{"formula": "Cd2HgS3", "sg": "Cc, monoclinic", "xc": "r2SCAN+rVV10", "modulus of elasticity in shear [GPa]": 15, "Young modulus [GPa]": 42}
{"formula": "V3Si2O8", "sg": "P21/c, monoclinic", "xc": "r2SCAN+U+rVV10", "modulus of elasticity in shear [GPa]": 78, "Young modulus [GPa]": 197}
{"formula": "CuSbS", "sg": "Pnma, orthorhombic", "xc": "r2SCAN+rVV10", "modulus of elasticity in shear [GPa]": 27, "Young modulus [GPa]": 71}
{"formula": "TaBO4", "sg": "I41/amd, tetragonal", "xc": "r2SCAN+rVV10", "modulus of elasticity in shear [GPa]": 174, "Young modulus [GPa]": 438}
{"formula": "Ga2Sr3P4", "sg": "C2/c, monoclinic", "xc": "r2SCAN meta-GGA", "modulus of elasticity in shear [GPa]": 32, "Young modulus [GPa]": 79}
{"formula": "Sr3SbN", "sg": "P63/mmc, hexagonal", "xc": "r2SCAN+rVV10", "modulus of elasticity in shear [GPa]": 35, "Young modulus [GPa]": 83}
{"formula": "VNbO5", "sg": "Cc, monoclinic", "xc": "r2SCAN meta-GGA", "modulus of elasticity in shear [GPa]": 32, "Young modulus [GPa]": 78}
{"formula": "IrSc3Si3", "sg": "C2/m, monoclinic", "xc": "r2SCAN meta-GGA", "modulus of elasticity in shear [GPa]": 81, "Young modulus [GPa]": 201}